Crystal, Symmetry, Method, Remark, Result
BaAu3In, #107, PET-MAD-S 1.6 (machine-learned potential), without LO-TO splitting, maximum zone-center phonon frequency (no LO-TO splitting) 169 cm^-1
Pd2AuIn3, #164, HSE06, -, "near-Fermi-level density of states (DOS, window half-width ≈ 0.2 eV) 0.220 states/eV per atom"